a mean-field microkinetic model on RPBE//rev-vdW-DF2 (worse than guessing on published processes) run on thermal atomic layer deposition of NbSi2 from Nb(CH3O)5 followed by SiH3CH3 on the Si-terminated NbSi2(10-12) surface, doses: 10 Pa for 2 s then 100 Pa for 10 s, with 5 s purges (remark: this model missed its lab check; growth from the precursor alone may be false; the model has no sink for the precursor's carbon, so any that stays limits growth; saturation is unsure, as dense layers rebuild the surface; no growth of NbSi2, with solid Nb6C5 favoured; that may be false, as this functional puts deposition too far uphill) finished: net number of Nb atoms deposited per unit area per cycle at 100 °C = 0.00 atoms/nm², net number of Si atoms deposited per unit area per cycle at 100 °C = 0.00 atoms/nm², net number of Nb atoms deposited per unit area per cycle at 200 °C = 0.00 atoms/nm², net number of Si atoms deposited per unit area per cycle at 200 °C = 0.00 atoms/nm²